Simulation summary

| formula | symmetry | system | method | remark | result |
|---|---|---|---|---|---|
| As41 Ge1 Os1 Re17 | Cm | - | HSE06 | - | computed E_gap 0.00 eV |
| magnesium cadmium tin telluride Mg18Cd5SnTe24 | P2 | (11-1) slab | r2SCAN | - | surface energy 0.41 J/m² |
| Mg1 Si1 Te3 | R-3 | (0001) slab | r2SCAN+rVV10 | - | surface energy 0.18 J/m² |
| Mo6AsTe6Br | R-3 | - | HSE06 | - | computed E_gap 0.00 eV |
| magnesium tin telluride Mg2Sn5Te8 | R-3m | - | r2SCAN | the magnetic order is undecided | highest magnetic moment on any atom 0.06 Bohr magnetons; magnetization 0.01 T; magnitude of the spin polarization at the Fermi level 22 % |
| CuPd(HCO3)(NO3)3 | P-1 | (1-10) slab | r2SCAN+U+rVV10 | perhaps lowered by a distortion | surface energy 0.58 J/m² |
| Ba9 Sb2 Te6 | P-31m | - | r2SCAN+rVV10 | - | ΔH_f -1.81 eV per atom |
| Cs1 Mo3 S2 Se6 Ta1 | P-6m2 | neutral Se vacancy defect | r2SCAN+rVV10 | - | vacancy-induced Δμ_tot 0.00 Bohr magnetons |
| cesium rubidium aluminum silicide Cs2RbAl3Si3 | P63/mcm | - | r2SCAN | - | bulk modulus 33 GPa |
| aluminium oxide hydroxide | Cmc21 | - | HSE06 | - | computed minimum vertical gap between the valence and conduction bands 7.24 eV |
| Pb31 Se32 Te1 | P1 | - | HSEsol | - | ΔH_f -0.56 eV per atom |
| AuAl | P212121 | - | r2SCAN | - | V/N 17.3 A^3/atom |
| Co-Ni-Cu compound Co2Ni2Cu | I4/mmm | - | r2SCAN | - | ΔH_f 0.02 eV per atom |
| N8 Si7 | Imm2 | - | r2SCAN | - | bulk modulus 179 GPa |
| Cs5RbPtTe2 | Amm2 | (031) surface | r2SCAN+rVV10 | may be polar | surface energy 0.34 J/m² |
| magnesium gallium fluoride MgGaF5 | C2/c | - | r2SCAN | - | calculated density 3.81 g/cm³; decomposition energy (negative if stable) 40 meV atom⁻¹; cohesion energy 4.54 eV per atom |